## ReTe$_2$ (P$\bar{1}$, #2), Mo$_\text{Te}$
the study of a defect in HSE06 (with r²SCAN+rVV10's lattice and size correction) results
donor ionisation energy E$_C$ − E$_D$ calculated with HSE06: 0.75 eV
HSE06 defect acceptor level above the VBM: 0.65 eV
deepest defect transition level measured from the nearer of the VBM and CBM (HSE06): 0.21 eV